Calculated properties

Q: What does BLYP give for C15 CePt2?
A: The net moment is 0.32 μB/atom.

Task: estimate the r2SCANh result for EuCdGeSe4 (Ama2) (remark: in its own antiferromagnetic order).
Answer: net moment 0.00 μB/atom

Task: estimate the HSEsol result for yttrium nickel borocarbide (I4/mmm).
Answer: net moment 0.00 μB/atom

Task: estimate the r2SCAN0 result for orthorhombic dysprosium orthoferrite (remark: in its own antiferromagnetic order; 4f moments left out).
Answer: net moment 0.00 μB/atom

Q: What does PBE give for Ti4Ni2O (Fd-3m) (remark: in its own antiferromagnetic order)?
A: The net moment is 0.00 μB/atom.

Q: What does r2SCANh give for orthorhombic iron disilicide?
A: The net moment is 0.00 μB/atom.

Q: What does vdW-DF2 give for hexagonal Mn5Si3 (P63/mcm)?
A: The net moment is 1.46 μB/atom.

Q: What does PBE0 give for Ir3Ge7-type molybdenum antimonide?
A: The net moment is 0.00 μB/atom.

Task: estimate the r2SCAN+U result for monoclinic copper(II) oxide (C2/c) (remark: in its own antiferromagnetic order).
Answer: net moment 0.00 μB/atom

Task: estimate the r2SCAN result for lithiophilite (LMP) (remark: in its own antiferromagnetic order).
Answer: net moment 0.00 μB/atom

Q: What does revPBE+D3 give for Zr5Ge3 (P63/mcm)?
A: The net moment is 0.00 μB/atom.

Task: estimate the PBE result for spinel manganese thiochromite (Fd-3m).
Answer: net moment 0.14 μB/atom
In experiments on it, the saturation moment per atom is 0.181 μB (spinel, 4.2 K, at 10 kOe).